Within r²SCAN+rVV10, the etch step (*O)SiF3 + H(g) → *O• + SiHF3(g) (H• breaking the last Si-O back bond, from the Si side; once the site has reacted with 1 HF) on α-quartz SiO2(0001) with 9.7 geminal silanols per nm² (1.44 nm² cell) (remark: this method missed its lab check on barriers; a lower path may exist; semilocal DFT tends to lower or remove radicals' barriers) is found to have an intrinsic activation barrier (referenced to the adsorbed reactants) of 1.76 eV, a transition-state energy relative to the separated reactants of 1.70 eV, a reverse activation energy relative to the adsorbed products of 0.08 eV and an overall reaction barrier, taken as the greatest climb from any state to a later one on the energy profile including desorption of 2.14 eV.
Within RPBE//r²SCAN+rVV10, the etch step (*Si)(*SiF)2SiF + F2(g) → (*Si)(*SiF)SiF2 + *SiF2 (F2 breaking the Si-Si chain bond) on F-terminated Si(110) (one F per surface Si atom) (cell area 1.25 nm²) (remark: r2SCAN+rVV10 missed its lab check on barriers; a lower path may exist; for an etchant aimed at that atom, though a free one may go elsewhere) is found to have an intrinsic activation barrier (referenced to the adsorbed reactants) of 0.21 eV, a transition-state energy relative to the separated reactants of 0.31 eV and an overall reaction barrier, taken as the greatest climb from any state to one after it of 0.31 eV.